With r2SCAN+rVV10//rev-vdW-DF2, we obtain for the reaction Me-amd* + CH3OH* → HMe-amd* + CH3O* on Ru(0001) (HMe-amd: N,N'-dimethylacetamidine, Me-amd: N,N'-dimethylacetamidinate) (remark: not checked against measurements) a reaction energy for separately adsorbed reactants and products of -0.36 eV.
With rev-vdW-DF2, we obtain for the bond scission of adsorbed AlH2 that gives AlH* and H* on rhodium (111) (remark: this method puts whole depositions too far uphill; a bond is so stretched that an adsorbate may be little more than its pieces) a reaction energy for separately adsorbed reactants and products of -0.06 eV.
Calculations on the bond scission of adsorbed BHBr2 that gives BBr2* and H* on molybdenum (321) with r2SCAN+rVV10//rev-vdW-DF2 (remark: not checked against measurements) yield a reaction energy for separately adsorbed reactants and products of 0.09 eV.
Calculations on Al(CH3)Br dissociation into AlBr and CH3 on the Al-terminated (110) surface of γ-TiAl with optB88-vdW//rev-vdW-DF2 (remark: this method puts whole depositions too far uphill) yield a reaction energy for separately adsorbed reactants and products of 0.36 eV.